First-principles data

PBE0-D3(BJ) on r²SCAN+rVV10 geometries run on H-free amorphous silicon oxycarbide with 9 at.% C (Si42C10O64 model), one H2 molecule (remark: not checked against measurements; the glass is a bond-switching model) finished: median permeation barrier over 5 cells (highest point on the lowest-barrier path through the glass, relative to the free gas) = 0.09 eV, median diffusion barrier over 5 cells (highest point on the lowest-barrier path through the glass, relative to the lowest-energy site) = 0.24 eV